compound; system; method; remark; decadic logarithm of the uptake rate ratio r(Ru(0001))/r(SiO2) at 150 °C; decadic logarithm of the uptake rate ratio r(Ru(0001))/r(SiO2) at 250 °C; decadic logarithm of the uptake rate ratio r(Ru(0001))/r(SiO2) at 350 °C
bare Ru(0001) versus amorphous SiO2 with 4.1 OH per nm²; "initial uptake of dicarbonyl(cyclopentadienyl)(ethyl)ruthenium after the inhibitor aniline (100 Pa; a layer with a one-molecule gap in each cell wherever it stays), precursor at 10 Pa"; transition-state theory on optB88-vdW//r²SCAN+rVV10 (no better than guessing on published processes); "r2SCAN+rVV10 missed its lab check on sticking probabilities; first steps on ideal surfaces, not a film's selectivity; one patch of a glass that a learned potential made; the slab has a lower form; this approach missed its lab check on selectivity; uptake on Ru(0001) may be too high; uptake on SiO2 is rough"; 3.1; 3.5; 3.8